Formula	Symmetry	Case	Functional	Remark	Specific surface energy [J/m2]
Ca<sub>2</sub>GeSe<sub>3</sub>(110) slab	Cm	-	r2SCAN+rVV10	-	0.59
Ta<sub>4</sub>Cu<sub>2</sub>O<sub>11</sub>(11-23) slab	R-3c	-	r2SCAN+U	perhaps lowered by a distortion	1.03
AgAlSi2As4	I-4	(103) surface	r2SCAN meta-GGA	may be polar	0.70
LuBi3O6	P21/c	(101) surface	r2SCAN meta-GGA	-	0.39
NaSbTe<sub>2</sub>(311) slab	Fd-3m	-	r2SCAN+rVV10	-	0.41
AuAg<sub>4</sub>Sr(20-21) slab	P-6m2	-	DFT (PBEsol)	-	0.93
Ba<sub>2</sub>Na<sub>2</sub>O(21-30) slab	P6<sub>3</sub>/mmc	-	r2SCAN meta-GGA	-	0.28
Ag<sub>3</sub>Br(001) slab	Pmma	-	r2SCAN+rVV10	-	0.16
Ir<sub>2</sub>TaYSb<sub>2</sub>(111) slab	I-42d	-	r2SCAN meta-GGA	may be polar	1.78
Ru<sub>2</sub>B(310) slab	P4<sub>2</sub>/mnm	-	r2SCAN meta-GGA	-	1.75
Sc<sub>2</sub>PrBaTlSe<sub>2</sub>S<sub>4</sub>(010) slab	Cc	-	r2SCAN meta-GGA	-	0.52
FeNiSi4	I41/amd	(112) surface, no spin	r2SCAN meta-GGA	-	1.56
Cs2CdGeTe4	C2	(110) surface	r2SCAN+rVV10	-	0.18
MgZnSi2N4	P21	(203) surface	r2SCAN meta-GGA	may be polar	2.28
Pt2Ag	P-3m1	(01-12) surface	r2SCAN+rVV10	-	1.94
Hf2TiIr3Zn3	Cmcm	(131) surface	r2SCAN meta-GGA	-	1.91